Q: What does DFT-PBE give for a 2D slab of ZrSnTe10 (remark: doubtful)?
A: The vacuum work function is 5.04 eV.

Task: estimate the DFT-PBEsol result for the (100) B27 titanium monosilicide surface (d_slab = 12.9 Å).
Answer: mean distance to the closest neighbouring atom 2.447 angstrom, separation of the film's two opposite outermost atomic planes 11.29 angstrom and shortest interatomic distance 2.364 angstrom

Q: What does MACE-MPA-0 (machine-learned potential) give for a neutral S vacancy (site 2 of 4) in TiMoS2Se2 (P3m1) (36-atom cell, from the pure elements) (remark: doubtful: it includes the strain energy of another functional's geometry)?
A: The energy of formation is 2.55 eV.

Q: What does hybrid DFT (HSE06) give for the (11-20) ordered Cd0.5Hg0.5S0.5Te0.5 surface (R3m) (d_slab = 6.5 Å)?
A: The calculated VBM–CBM gap is 1.79 eV.

Task: estimate the r2SCAN+D3(BJ) result for Cd2In3GaS8 (C2) (remark: doubtful: it includes the strain energy of another functional's geometry).
Answer: E_form -0.82 eV/atom

Q: What does DFT-PBEsol give for a neutral Hf vacancy in HfCoNiSi2 (I-4m2) (25-atom cell, from the pure elements)?
A: The energy of formation is 3.89 eV.

Task: estimate the DFT (LDA) result for a (110)-oriented film of CoFe (slab thickness of about 8 Å).
Answer: vacuum work function 4.43 eV

Task: estimate the DFT-PBE result for the (110) surface of chalcopyrite CuInSe2 (I-42d) (6.2 Å film).
Answer: electron affinity χ 4.33 eV
Measurements on CuInSe2 (chalcopyrite, I-42d) find an electron affinity of 4.58 eV (300 K).

Task: estimate the DFT-PBEsol result for the (11-20) wurtzite mercury selenide surface (P63mc) (d_slab = 6.5 Å).
Answer: mean distance to the closest neighbouring atom 2.605 angstrom, separation of the film's two opposite outermost atomic planes 4.649 angstrom and shortest interatomic distance 2.576 angstrom

Task: estimate the WC result for the (001) rock-salt lead sulfide surface (d_slab = 9.0 Å).
Answer: IP 4.47 eV
Experiment gives PbS (Fm-3m) an ionisation energy of 5 eV (photoemission threshold).

Q: What does DFT-PBEsol give for scheelite (calcium tungstate) (remark: doubtful: it includes the strain energy of another functional's geometry)?
A: The E_form is -2.68 eV/atom.
In experiments on it, the formation enthalpy is -1645.2 kJ/mol, or -2.8419 eV/atom (scheelite, 298.15 K).

Task: estimate the PET-OMat-S (machine-learned potential) result for a 2D slab of ordered Sn0.5Ge0.5S0.5Se0.5 (P21/m) (1-layer) (remark: doubtful: it includes the strain energy of another functional's geometry).
Answer: E_form -0.33 eV/atom

Q: What does PW91 give for HfZrTiN3 (P3m1)?
A: The mean density of states in a window of roughly ±0.4 eV centred on E_F is 0.349 states/eV per atom.

Q: What does PET-OMat-S (machine-learned potential) give for ordered Si0.125Ge0.875 (P-43m)?
A: The average volume per atom is 23.4 Å³ per atom.

Q: What does DFT-PBEsol give for the (11-20) surface of NbBSi2 (R3m) (6.2 Å film)?
A: The mean distance to the closest neighbouring atom is 2.111 angstrom, the separation of the film's two opposite outermost atomic planes is 5.366 angstrom and the shortest interatomic distance is 1.972 angstrom.

Task: estimate the HSE06@PBE result for a 2D slab of BiSbSeTe2 (R3m) (1-layer) (remark: doubtful).
Answer: IP 5.33 eV

Q: What does DFT (LDA) give for a neutral Zn vacancy (site 2 of 5) in CdZn5S6 (P3m1) (36-atom cell, from the pure elements) (remark: doubtful: it includes the strain energy of another functional's geometry)?
A: The energy of formation is 4.01 eV.

Task: estimate the DFT-PBEsol result for the (11-20) surface of LuF3 (lutetium fluoride) (P-3m1) (d_slab = 3.9 Å) (remark: doubtful: it includes the strain energy of another functional's geometry).
Answer: surface energy σ 0.19 J m-2

Q: What does DFT-PBE give for the Ge_Ga defect in ordered Sc0.5Ga0.5N (R-3m) (substitution level 1/7) (remark: doubtful)?
A: The total spin magnetic moment of the cell is 0.321 Bohr magnetons and the largest atomic spin magnetic moment is 0.033 Bohr magnetons.

Task: estimate the DFT (r2SCAN) result for Ga4NAs2Sb (Pmm2).
Answer: unit cell dimension a 3.887 angstrom, b-axis length 7.886 angstrom and cell parameter along the c axis 5.391 angstrom

Q: What does DFT-PBEsol give for the Ba_K defect in cubic perovskite potassium nickel trifluoride (25% Ba doping)?
A: The largest atomic spin magnetic moment is 1.543 Bohr magnetons.

Task: estimate the revPBE result for the (11-20) wurtzite aluminum nitride surface (d_slab = 7.8 Å) (remark: doubtful: it includes the strain energy of another functional's geometry).
Answer: surface energy σ 2.14 J m-2

Task: estimate the DFT-PBEsol result for Hf2Nb2C2PN (I4/mmm) (remark: doubtful: the cell and its end members may not have kept one structure).
Answer: energy of mixing ΔE_mix (reference states: HfNbCN and HfNbCP, both in space group P4/mmm) 56.90 meV per atom

Task: estimate the revPBE result for the (001) FeB-type hafnium monosilicide surface (Pnma) (d_slab = 5.2 Å).
Answer: vacuum work function 4.05 eV

Task: estimate the DFT (LDA) result for the (010) ZrMoIr2Si2 surface (Pmc21) (d_slab = 7.2 Å).
Answer: mean density of states in a window of roughly ±0.2 eV centred on E_F 0.912 states/eV per atom

Q: What does DFT (LDA) give for the (11-20) Si3Ge2Sn surface (P3m1) (6.0 Å film with H-terminated surfaces) (remark: doubtful: it includes the strain energy of another functional's geometry)?
A: The E_surf with the bulk solid and H2 molecules as reference states is 0.063 J m-2.

Q: What does DFT-PBE give for the (11-20) CdHgZnSe3 surface (P3m1) (d_slab = 8.6 Å)?
A: The mean distance to the closest neighbouring atom is 2.541 angstrom, the separation of the film's two opposite outermost atomic planes is 7.116 angstrom and the shortest interatomic distance is 2.435 angstrom.

Task: estimate the DFT-PBE result for the Cu_Ni defect in FeIr2Ni4Ge (Pmmm) (doped with 6.25% copper, biaxially strained by -0.5% in the ordered crystal's own (100) plane).
Answer: mean density of states in a window of roughly ±0.4 eV centred on E_F 0.895 states/eV per atom, spin polarisation of the electronic states near the Fermi level -17.66 %, total spin magnetic moment of the cell 21.41 Bohr magnetons and largest atomic spin magnetic moment 2.864 Bohr magnetons

Task: estimate the DFT-PBE result for the (110) diamond cubic silicon surface (17.4 Å film with H-terminated surfaces).
Answer: IP 4.65 eV

Q: What does RPBE give for the neutral Li_i defect in spinel zinc indium sulfide (28-site supercell, all Δμ = 0 relative to the elemental phases) (remark: doubtful: it includes the strain energy of another functional's geometry)?
A: The energy of formation is -0.31 eV.

Task: estimate the PBE+D3 result for the Au_Cd defect in CsCdF3 (cesium cadmium fluoride) (R-3m) (doped with 25% gold, biaxially strained by +3% in the ordered crystal's own (111) plane).
Answer: total spin magnetic moment of the cell 1 Bohr magnetons and largest atomic spin magnetic moment 0.600 Bohr magnetons

Q: What does DFT (LDA) give for Ta2NbWO6 (Cm)?
A: The E_form is -2.62 eV/atom.